First-principles data

CH3CH(CH3)OH* dissociation to CH3C(CH3)OH* and H* on the PhEt-covered Mo(110) surface (1.7 PhEt/nm²), 1.75 nm² cell, PhEt: ethylbenzene / r2SCAN+rVV10//rev-vdW-DF2 (remark: the same calculation in rev-vdW-DF2 missed its lab check on clean surfaces' barriers; the search may have missed a lower arrangement of the layer; any barrier to entering the layer is left out) / energy of the transition state relative to the gas-phase reactant 0.12 eV
CH3CH2OH* → CH3CHOH* + H* step on the (0001) facet of Ru precovered with 0.6 p-cymene per nm², 1.59 nm² cell, cymene: p-cymene / optB88-vdW//rev-vdW-DF2 (remark: the same calculation in rev-vdW-DF2 missed its lab check on clean surfaces' barriers; any barrier to entering the layer is left out) / energy of the transition state relative to the gas-phase reactant -0.05 eV
the reaction CO* → C* + O* on Rh(211) precovered with 5.6 C per nm², 1.07 nm² cell / optB88-vdW//rev-vdW-DF2 (remark: the same calculation in rev-vdW-DF2 missed its lab check on clean surfaces' barriers; the layer has a lower arrangement that the search missed; the layer rearranges into a lower form than its reference) / energy of the transition state relative to the gas-phase reactant 0.67 eV / energy of the transition state less that on the clean surface, both relative to the gas 1.01 eV
Zn(C2H5)2* → Zn(C2H5)* + C2H5* on Ir(111) with 4.8 C2H5/nm² preadsorbed, lateral cell area: 1.03 nm² / rev-vdW-DF2 (remark: this method missed its lab check on clean surfaces' barriers) / energy of the transition state relative to the gas-phase reactant -0.55 eV / energy of the transition state less that on the clean surface, both relative to the gas 1.28 eV